First-principles data

When Sc2Zr2Ta7C9 (R-3m) is calculated with DFT-r2SCAN, the shear modulus is 177 GPa and the Young's modulus is 431 GPa.

When MnFe3B3 (Pnma) is calculated with DFT-r2SCAN, the largest atomic moment is 2.56 μB, the magnetisation is 1.64 T, the size of the spin polarisation at Fermi level is 36 % and the lead of parallel spins over the best other order is 45 meV per magnetic atom.

We ran DFT-r2SCAN on Y3N (I4/mmm) and found that its formation energy is -0.93 eV per atom.

We ran DFT-r2SCAN on Zr3Cu5 (P1) and found that its density is 7.77 g/cm³, its energy above competing phases is 50 meV/atom, its cohesive energy is 4.70 eV/atom and its states at Fermi level is 0.68 per eV per atom.

We ran r2SCAN+rVV10 on Au2SbI (Pmmn) and found that its volume is 29.1 Å³ per atom.

We ran DFT-r2SCAN on RuRe2O6 (Pbcn) and found that its net magnetic moment is 0.00 μB per atom.

We ran DFT-r2SCAN on Au4ZrO4 (Immm) and found that its volume is 15.9 Å³ per atom.

We ran the RPA on a reaction (on r2SCAN's orbitals) on Nb8Ge (Fmmm) and found that its energy given off on taking up H2 by the RPA is 1.39 eV per molecule.

When N2Se2SCl (Pbca) is calculated with HSE06+D3, the net magnetic moment is 0.00 μB per atom.

We ran DFT-r2SCAN on Cs4(OCN)Cl3 (I4mm) and found that its net magnetic moment is 0.00 μB per atom.

We ran DFT-r2SCAN on W9C (Amm2) and found that its volume is 14.8 Å³ per atom.

When Cu2TaO3 (P1) is calculated with DFT-r2SCAN, the volume is 13.1 Å³ per atom.